Q: What does DD-r2SCAN give for a C–As defect pair (Cᵢ–As(Si)) in diamond cubic Si (most favourable atomic arrangement for each defect charge)?
A: The lowest principal value of the elastic dipole (positive if it expands the crystal) (charge +1, Fermi level at the valence band top) is -4.1 eV, the middle principal value of the elastic dipole (positive if it expands the crystal) (charge +1, Fermi level at the valence band top) is 5.8 eV and the highest principal value of the elastic dipole (positive if it expands the crystal) (charge +1, Fermi level at the valence band top) is 16.9 eV.

Q: What does DD-r2SCAN give for interstitial Ti in 4H-SiC (P63mc) (in its lowest form at each charge) (remark: the spin is unsure; not checked against measurements)?
A: The lowest principal value of the elastic dipole (positive if it expands the crystal) (charge 0) is 6.8 eV, the middle principal value of the elastic dipole (positive if it expands the crystal) (charge 0) is 20.3 eV and the highest principal value of the elastic dipole (positive if it expands the crystal) (charge 0) is 29.3 eV.

Task: estimate the HSE06 hybrid DFT result for a substitutional Sr impurity at the Hf site (Sr(Hf)) in monoclinic HfO₂ (most favourable atomic arrangement for each defect charge) (remark: not checked against measurements).
Answer: lowest principal value of the elastic dipole (positive if it expands the crystal) (charge -2, Fermi level at the valence band top) 12.7 eV, middle principal value of the elastic dipole (positive if it expands the crystal) (charge -2, Fermi level at the valence band top) 18.4 eV and highest principal value of the elastic dipole (positive if it expands the crystal) (charge -2, Fermi level at the valence band top) 26.7 eV

Task: estimate the HSE06 hybrid DFT result for a Li–B defect pair (Li(Al)–B(Al)) in wurtzite AlN (P6₃mc) (most favourable atomic arrangement for each defect charge) (remark: not checked against measurements).
Answer: lowest principal value of the elastic dipole (positive if it expands the crystal) (charge -1, Fermi level at the valence band top) -14.5 eV, middle principal value of the elastic dipole (positive if it expands the crystal) (charge -1, Fermi level at the valence band top) -5.7 eV and highest principal value of the elastic dipole (positive if it expands the crystal) (charge -1, Fermi level at the valence band top) -2.2 eV